Simulation summary

Task: estimate the GFN1-xTB (tight binding) result for TaWTi6C8 (tantalum tungsten titanium carbide) [P2/m, no. 10] (-0.75% uniaxial strain along [010]).
Answer: strain energy per atom 0.591 meV atom⁻¹ and σ (uniaxial, tension positive) -3.013 GPa

Task: estimate the SevenNet-0 (machine-learned potential) result for SrCaNi4As4 (strontium calcium nickel arsenide) [C2/m, no. 12] (+2% uniaxial strain along [100]).
Answer: strain energy per atom 1.353 meV atom⁻¹ and σ (uniaxial, tension positive) 1.169 GPa

Q: What does PBE+D3(BJ) give for AlF3 [Pm-3m] (+1.5% biaxial strain in the (111) plane)?
A: The strain energy per atom is 3.209 meV atom⁻¹ and the average in-plane stress (σxx + σyy)/2 (tensile > 0) is 3.016 GPa.

Q: What does DFT (r2SCAN) give for Ca5Ga2As6 (calcium gallium arsenide) [Pbam, no. 55] (+2.4% biaxial strain in the (100) plane)?
A: The strain energy per atom is 10.48 meV atom⁻¹ and the average in-plane stress (σxx + σyy)/2 (tensile > 0) is 2.883 GPa.

Q: What does DFT (PBEsol) give for the Nb-W-Mo compound Nb2WMo2 [R-3m, no. 166] (-2% biaxial strain in the (0001) plane) (remark: doubtful)?
A: The strain energy per atom is 14.54 meV atom⁻¹.

Q: What does PBEsol+D3 give for Mg3CdZn2O6 (magnesium cadmium zinc oxide) [Cm, no. 8] (+1.2% biaxial strain in the (001) plane)?
A: The strain energy per atom is 1.438 meV atom⁻¹ and the average in-plane stress (σxx + σyy)/2 (tensile > 0) is 1.458 GPa.

Q: What does DFT (LDA) give for In3P2Sb [P3m1] (+1% biaxial strain in the (0001) plane)?
A: The strain energy per atom is 2.069 meV atom⁻¹ and the average in-plane stress (σxx + σyy)/2 (tensile > 0) is 1.178 GPa.

Q: What does DFT (LDA) give for Pb2SSe [R-3m] (-1.5% uniaxial strain along [1-100])?
A: The strain energy per atom is 1.194 meV atom⁻¹ and the σ (uniaxial, tension positive) is -0.919 GPa.

Q: What does MACE-MPA-0 (machine-learned potential) give for Suzuki-type Cl8MnNa6 (+3% uniaxial strain along [110], other dimensions held)?
A: The strain energy per atom is 2.211 meV atom⁻¹ and the σ (uniaxial, tension positive) is 0.942 GPa.

Task: estimate the DFT (PBEsol) result for BN2Sb [R3m, no. 160] (-2.4% biaxial strain in the (0001) plane) (remark: doubtful).
Answer: strain energy per atom 20.97 meV atom⁻¹

Q: What does PBE+D3(BJ) give for Mo2Re2S5Se3 [Cm] (+3.6% biaxial strain in the (100) plane)?
A: The strain energy per atom is 22.81 meV atom⁻¹ and the average in-plane stress (σxx + σyy)/2 (tensile > 0) is 5.002 GPa.

Q: What does DFT (r2SCAN) give for AlInGa2O6 (aluminum indium gallium oxide) [P-3m1, no. 164] (-1.5% biaxial strain in the (10-10) plane) (remark: doubtful: it includes the strain energy of another functional's geometry)?
A: The strain energy per atom is -0.632 meV atom⁻¹.

Q: What does PET-OMAD-S (machine-learned potential) give for ordered GaP0.5As0.5 [Cm, no. 8] (+4.5% biaxial strain in the (001) plane, other dimensions held)?
A: The strain energy per atom is 41.17 meV atom⁻¹ and the average in-plane stress (σxx + σyy)/2 (tensile > 0) is 6.200 GPa.

Q: What does PET-OMAD-S+D3(BJ) (machine-learned potential) give for GeHg4S6 [Cc, no. 9] (+1.5% biaxial strain in the (001) plane, other dimensions held)?
A: The strain energy per atom is 3.028 meV atom⁻¹ and the average in-plane stress (σxx + σyy)/2 (tensile > 0) is 1.405 GPa.

Q: What does RPBE give for ordered NbAs0.5P0.5 [Imm2, no. 44] (-1% biaxial strain in the (001) plane)?
A: The strain energy per atom is 3.513 meV atom⁻¹ and the average in-plane stress (σxx + σyy)/2 (tensile > 0) is -3.208 GPa.

Task: estimate the DFT (LDA) result for NaMgAs [P4/nmm] (-1.5% uniaxial strain along [100]).
Answer: strain energy per atom 1.277 meV atom⁻¹ and σ (uniaxial, tension positive) -1.254 GPa

Task: estimate the rev-vdW-DF2 result for ordered W0.5Mo0.5Te2 [P-6m2, no. 187] (+3% biaxial strain in the (0001) plane, other dimensions held).
Answer: strain energy per atom 20.39 meV atom⁻¹ and average in-plane stress (σxx + σyy)/2 (tensile > 0) 4.186 GPa

Q: What does PET-OMAD-S (machine-learned potential) give for Li2HfMoO6 (lithium hafnium molybdenum oxide) [C2, no. 5] (-2.4% biaxial strain in the (010) plane, other dimensions held)?
A: The strain energy per atom is 6.328 meV atom⁻¹ and the average in-plane stress (σxx + σyy)/2 (tensile > 0) is -3.794 GPa.

Task: estimate the PET-OMAD-S (machine-learned potential) result for GaAlN2 [P3m1] (+2% biaxial strain in the (0001) plane, other dimensions held).
Answer: strain energy per atom 12.64 meV atom⁻¹ and average in-plane stress (σxx + σyy)/2 (tensile > 0) 8.843 GPa

Q: What does DFT (PBEsol) give for GeSn2N4 [P21/m] (-1% uniaxial strain along [001])?
A: The strain energy per atom is 0.609 meV atom⁻¹ and the σ (uniaxial, tension positive) is -1.090 GPa.

Q: What does PET-OMat-S (machine-learned potential) give for the Co-Au-Cu compound CoAu2Cu [C2/m, no. 12] (+2.25% shear strain between [100] and [010])?
A: The strain energy per atom is 0.898 meV atom⁻¹ and the σ_shear is 0.851 GPa.

Task: estimate the DFT (PBEsol) result for HfO2 (hafnium oxide) [P42/nmc, no. 137] (-3% biaxial strain in the (001) plane).
Answer: strain energy per atom 40.24 meV atom⁻¹ and average in-plane stress (σxx + σyy)/2 (tensile > 0) -20.31 GPa

Task: estimate the PET-OMAD-S (machine-learned potential) result for AsCoPdSb [Pmm2, no. 25] (-1.2% biaxial strain in the (001) plane).
Answer: strain energy per atom 2.441 meV atom⁻¹ and average in-plane stress (σxx + σyy)/2 (tensile > 0) -1.970 GPa

Task: estimate the PET-OMat-S (machine-learned potential) result for HfTaNbN3 (hafnium tantalum niobium nitride) [Imm2, no. 44] (+2.4% uniaxial strain along [001]).
Answer: strain energy per atom 5.234 meV atom⁻¹ and σ (uniaxial, tension positive) 6.037 GPa

Task: estimate the PW91 result for Cs5RbBr6 (cesium rubidium bromide) [P2/m, no. 10] (-2.4% uniaxial strain along [100]).
Answer: strain energy per atom 1.598 meV atom⁻¹ and σ (uniaxial, tension positive) -0.541 GPa

Q: What does PW91 give for InGa2AlAs4 (indium gallium aluminum arsenide) [P-4m2, no. 115] (-3.6% uniaxial strain along [100], other dimensions held)?
A: The strain energy per atom is 12.55 meV atom⁻¹ and the σ (uniaxial, tension positive) is -4.520 GPa.

Q: What does DFT (PBEsol) give for γ-N4Si3 [Fd-3m, no. 227] (+0.75% biaxial strain in the (001) plane)?
A: The strain energy per atom is 1.714 meV atom⁻¹ and the average in-plane stress (σxx + σyy)/2 (tensile > 0) is 4.276 GPa.

Q: What does DFT (PBE) give for ordered Hf0.5Zr0.5O2 [P-4m2, no. 115] (+1% uniaxial strain along [110])?
A: The strain energy per atom is 1.331 meV atom⁻¹ and the σ (uniaxial, tension positive) is 4.027 GPa.

Q: What does DFT (LDA) give for BiAlO3 [R3m] (-1.2% biaxial strain in the (0001) plane)?
A: The strain energy per atom is 4.336 meV atom⁻¹ and the average in-plane stress (σxx + σyy)/2 (tensile > 0) is -5.563 GPa.

Task: estimate the SevenNet-l3i5 (machine-learned potential) result for AlScTa2O8 (aluminum scandium tantalum oxide) [P2, no. 3] (+1% uniaxial strain along [001]).
Answer: strain energy per atom 0.835 meV atom⁻¹ and σ (uniaxial, tension positive) 2.405 GPa

Task: estimate the DFT (PBE) result for Al2NP [P-4m2] (+2.4% biaxial strain in the (110) plane, other dimensions held).
Answer: strain energy per atom 13.79 meV atom⁻¹ and average in-plane stress (σxx + σyy)/2 (tensile > 0) 5.822 GPa

Task: estimate the PET-OMat-S (machine-learned potential) result for K2TaNbO6 [P4/mmm] (-2.4% uniaxial strain along [001]).
Answer: strain energy per atom 9.350 meV atom⁻¹ and σ (uniaxial, tension positive) -9.790 GPa